First-principles data

* H2 adsorbed on the Rh(111) surface precovered with 13.9 × 10^14 H atoms/cm², 1.01 nm² surface supercell: rev-vdW-DF2 net QTAIM charge on the adsorbate 0.03 e, change in surface work function after adsorption -0.21 eV, upper end of the adsorbate's harmonic vibrational spectrum 2137 cm^-1
* gaseous CoHCl2, name: dichlorohydridocobalt: ωB97M-V//ωB97X-D3(BJ) ΔE_relax (cation, neutral geometry → rearranged cation geometry) -2.44 eV, energy change of the anion on relaxation from the neutral geometry -0.74 eV
* the gas-phase reaction PH2(tBu) → P(tBu) + H2: CCSD(T)//PBE0-D3(BJ) (remark: not checked against measurements) ΔH_rxn at 298 K 220.6 kJ/mol
* the gas-phase dissociation CuCp(NH3) → CuCp + NH3: B2GP-PLYP-D3(BJ)//ωB97X-D3(BJ) (remark: not checked against measurements) dissociation energy at 0 K 1.51 eV
* amorphous InGaZnO4, O atom (bonded to 1 In and 3 Zn; 3.73 Å from the defect) at interstitial H (charge -1; as a hydroxyl; nearest metals Zn at 2.3 Å, In at 2.4 Å, Zn at 2.4 Å, Zn at 2.5 Å and Zn at 2.8 Å): LAK on r²SCAN geometries (remark: such values missed their lab check; a learned potential made the glass; it may ionize in a larger cell; metals trap two of the electrons, and in HSE06 such forms are almost never as stable as charge +1; includes a lasting rearrangement of the glass) C_Q (e²qQ/h) of ¹⁷O 2.18 MHz
* monoclinic zirconia [P21/c, #14], Ti_i center, in the lowest-energy configuration along its migration path: GGA-PBEsol (remark: a rival form or path lies close; not checked against measurements) lowest of the three principal elastic dipole components, charge +4, Fermi level pinned to the VBM (positive = lattice dilation) 1.7 eV, intermediate principal component of the defect elastic dipole in charge state +4, Fermi energy at the valence-band maximum, positive for a defect that expands the host 13.1 eV, P_max(q = +4, EF = E_VBM), largest eigenvalue of the elastic dipole tensor (positive = expansion) 26.3 eV
* shorted MIM capacitor with a wurtzite AlN(0001) layer and LaNiO3(001) electrodes (LaO termination), 8 cation planes thick, cubic perovskite LaNiO3 strained to fit the film, abrupt single-domain model, at the interface that the polarization points toward: r²SCAN+rVV10 (remark: not checked against measurements; an electrode reconstructed) interface distance d from the film's terminal cations to the electrode's first atomic layer 2.68 Å, first-layer buckling of the electrode 1.53 Å, areal Bader charge density of the nearer half of the electrode -4.35 e/nm², mean Bader charge q_Bader of the film's outermost N -2.40 e, Δz_max of the film's N beyond its outermost cations -0.36 Å
* wurtzite GaN co-doped with Mg (16.7% of cation sites) and Si (16.7% of cation sites), (0001) thin film under 0% biaxial strain, one quasirandom Ga32Mg8Si8N48 supercell: GGA-PBEsol (remark: the same calculation in r2SCAN+rVV10 missed its lab check) ion-clamped dielectric constant perpendicular to c 5.47, high-frequency dielectric constant parallel to the c axis 5.66
* substrate-free Hf0.5Zr0.5O2 film with a thickness of 8 cation layers, cut parallel to the (101) plane of the polar Pca21 crystal, Ps along c, interleaved Hf and Zr atomic layers, double-sided H2O adsorption, 3 per side per 37 Å² cell: r²SCAN on r²SCAN+rVV10 geometries (remark: the same calculation in r2SCAN+rVV10 missed its lab check; includes the effect of the field from its faces' net charge; it may have no barrier to the lower form; only metastable) adsorption energy per H2O relative to the bare film (negative if favorable) -1.461 eV
* AlN [P63mc], wurtzite structure, in biaxial tension in (0001), equal strains in the plane, free along its normal: r²SCAN ε⊥ at biaxial strain ε∥ = 7.5% -6.5 %, ε⊥ at biaxial strain ε∥ = 7.8% -7.5 %, ε⊥ at biaxial strain ε∥ = 8% -18.3 %
* amorphous oxide with a metal composition of In:Ga:Zn = 5:1:6, H atom (neighbours Zn at 1.62 Å (which has 3 O), In at 2.04 Å (5 O); nearest O at 2.71 and 2.83 Å) at interstitial H (charge -1; as H on metal; nearest metals Zn at 1.6 Å, In at 2.0 Å, Zn at 3.0 Å, Ga at 3.1 Å and Zn at 3.2 Å): LAK on r²SCAN geometries (remark: such values missed their lab check, which had only other elements; a learned potential made the glass; usually not the lowest form at this charge) C_Q(²H) 0.071 MHz, EFG asymmetry parameter η 0.14
* aqueous-phase [Cu(CH2N5)2(H2O)3], square pyramidal, doublet, ligand bound by 2 ring N; ligand, in any protonation state: 5-aminotetrazolate: ωB97M-V/SMD//B3LYP-D4 with no outer waters lowest Wiberg bond order from Cu to the ligand's ring N 0.26, highest Wiberg bond order from Cu to the ligand's ring N 0.27, smallest Wiberg bond order among the Cu–OH2 bonds 0.07, highest Wiberg bond index (WBI) between Cu and a coordinated water molecule 0.16
* alpha-quartz silica, Fe_i center, spin magnetic moments of 3 and 2 μB in charge states -1 and -2, respectively, metastable in charge state -1: HSE (remark: such values missed their lab check) emission FWHM at 0 K for hole capture in charge state -2 0.54 eV
* IrLi [P-6m2, #187], r2SCAN-optimized geometry: r²SCAN + Boltzmann transport with a constant mean free path (remark: not checked against measurements) three-axis average of the transverse orbital MR at a field-mean free path product of 100 T nm 0.25 %, three-axis average of the transverse orbital MR at a field-mean free path product of 1000 T nm 13 %, orbital Δρ∥/ρ0 averaged over three axes at Bℓ = 100 T·nm 0.086 %, orbital Δρ∥/ρ0 averaged over three axes at Bℓ = 1000 T·nm 0.74 %
* TiN (100), bare, bis(cyclopentadienyl)ruthenium adsorbed on a full inhibitor layer of trimethoxy(propyl)silane (bound by Si(nPr)(OMe)3 → SiC5H13O2* + CH3O*; 1.7 per nm²), less one molecule per cell,, 1.78 nm² surface unit cell: transition-state theory on r²SCAN+rVV10 (remark: not checked against measurements; with estimated vibrations) Arrhenius desorption activation energy of the intact molecule at 250 °C 0.83 eV, log10(ν_des / s⁻¹) for desorption of the intact molecule at 250 °C 16.3, log10[k_des,mol (s⁻¹)] at 150 °C 6.4, log10[k_des,mol (s⁻¹)] at 250 °C 8.3, log10[k_des,mol (s⁻¹)] at 350 °C 9.6
* In_Sn in a puckered SnSe single layer without substrate: rev-vdW-DF2 (remark: not checked against measurements) ΔHf for q = 0 with solid In and α-Sn as reservoirs 0.39 eV
* hexagonal Al0.75Sc0.25N (layered, basal planes fixed flat) with site occupancies of 4.17% Mg (cation) and 4.17% O (anion), zero stress, one Al34Sc12Mg2N46O2 special quasirandom structure (SQS): r²SCAN+rVV10 (remark: not checked against measurements) unit-cell dimension a 3.398 Å, unit-cell dimension along the c axis 4.267 Å
* gaseous SiCpCl2, name: dichloro(cyclopentadienyl)silicon: binary-encounter-Bethe (BEB) theory on Hartree-Fock orbitals with an ωB97M-V threshold (remark: not checked against measurements) total electron ionization cross section at 10 eV 0.416 Å², total electron ionization cross section at 12 eV 1.13 Å², total electron ionization cross section at 15 eV 2.97 Å², total electron ionization cross section at 20 eV 7.26 Å², total electron ionization cross section at 30 eV 13.5 Å², total electron ionization cross section at 50 eV 18.5 Å²
* a shorted capacitor of polar (Pca21) HfO2 (111) between Ru(0001) electrodes, 4 cation planes thick, hcp Ru strained to fit the film, abrupt single-domain model, polarization counted from cubic fluorite, at the interface that the polarization points toward: r²SCAN+rVV10 (remark: not checked against measurements) 2D density of O(film)···Ru(electrode) close contacts 6.7 per nm², minimum distance between O in the film and Ru in the electrode 2.05 Å, mean interfacial bond length between film O and electrode Ru 2.10 Å, 2D density of Hf(film)···Ru(electrode) close contacts 31.2 per nm², minimum distance between Hf in the film and Ru in the electrode 2.95 Å, mean interfacial bond length between film Hf and electrode Ru 3.34 Å
* gaseous AlMe3(thf)⁺, doublet, cation of: trimethyl(tetrahydrofuran)aluminium: ωB97X-D3(BJ) max. bond angle C-Al-O 109 degrees
* reaction Co(Me-amd)2(g) + SiH3CH3(g) → CoSi(s) + HMe-amd(g) + CH3NCNCH3(g) + C2H4(g) + 2 H2(g), HMe-amd: N,N'-dimethylacetamidine, Me-amd: N,N'-dimethylacetamidinate: optB88-vdW//rev-vdW-DF2 (remark: this method missed its lab check, putting depositions too far uphill) electronic energy change of the reaction, ΔE 0.26 eV, free energy change of the reaction at 200 °C, 1 bar of each gas -1.72 eV, free energy change of the reaction at 300 °C, 1 bar of each gas -2.08 eV, free energy change of the reaction at 400 °C, 1 bar of each gas -2.45 eV
* amorphous Ta2O5 with 4.7×10¹⁴ OH/cm², inhibitor layer of 3-hexyne (bound by hexyne + H* → C6H11*), 1.27 nm² surface unit cell: HSE06-D3(BJ)//r²SCAN+rVV10 (remark: r2SCAN+rVV10 missed its lab check on layers' densities and losses; one patch of a glass that a learned potential made; the slab has a lower form; this layer may not form) differential reaction energy per molecule between coverages of 0 and 0.8 nm⁻² -2.18 eV, differential reaction energy per molecule between coverages of 0.8 and 1.6 nm⁻² -2.02 eV, differential reaction energy per molecule between coverages of 1.6 and 2.4 nm⁻² -1.83 eV, differential reaction energy per molecule between coverages of 2.4 and 3.1 nm⁻² -1.93 eV, differential reaction energy per molecule between coverages of 3.1 and 3.9 nm⁻² -1.28 eV
* t-ZrO2:Gd (P42/nmc) with 12.5% Gd on the cation sublattice and 3.12% charge-compensating V_O on the O sublattice, on a (111) polar-phase template at -2% epitaxial strain, in its own energetically favored orientation, one Zr28Gd4O62 quasirandom configuration: GGA-PBEsol (remark: the same calculation in r2SCAN+rVV10 missed its lab check; the tetragonal cell is distorted, and is tetragonal only on average) mean static k value at fixed strain 39.6, out-of-plane static permittivity at fixed strain, fourfold axis about 55° from the film normal 50.0, smallest principal value of εr^S (static) 27.7, intermediate principal value of the clamped static dielectric tensor 36.9, ε_max^S (static, largest principal value) 54.1
* Mo(110) with 0.9×10¹⁴ Cl/cm² on its terrace, etch step *MoCl2 + *Cl → MoCl3(g) (the Mo is an adatom, and takes Cl from the terrace), surface unit cell of 1.12 nm²: RPBE//r²SCAN+rVV10 (remark: not checked against measurements) reaction energy to the adsorbed product in its lowest form found 0.59 eV